LDA gives the (001) surface of cubic zirconium oxysulfide (film thickness 11.5 Å) an E_vac − E_VBM of 5.00 eV. r²SCAN+D3(BJ) gives a freestanding sheet of AsSbSe2Te (space group #160) (number of layers: 1) (remark: doubtful) an E_vac − E_VBM of 5.62 eV. PBE predicts that the (110) surface of 3C-SiC (space group F-43m) (6.2 Å film, hydrogen-capped) has an E_vac − E_VBM of 5.17 eV. PBEsol predicts that the (010) surface of SnGe2C3 (space group #44) (hydrogen-terminated film, 15.0 Å thick) has an E_vac − E_VBM of 4.24 eV.